r2SCAN+rVV10 run on amorphous SiO2 surface carrying 4.1 × 10¹⁴ OH/cm², band of the bend of OH bonded to Mo and Si (one mode per cell) at the reacting site before the step O-H* + O-MoCl4* → (O)2MoCl3* + HCl (earlier: MoCl5 binds at O-H and loses Cl as HCl), cell area 1.5 nm² (remark: such values missed their lab check in r2SCAN+rVV10; one small patch, and a learned potential made the glass) finished: harmonic wavenumber = 1229 cm-1
GGA-PBEsol run on clean Si(001)-2×1, band of the umbrella of GeH3 bonded to Ge (one mode per cell) at the reacting site after the step GeH4(g) → GeH3* + H* (at neighbouring atoms of two dimers in one row (bare Si and bare Ge)), 2.4 nm² cell (remark: the product may have lower forms) finished: harmonic wavenumber = 727 cm-1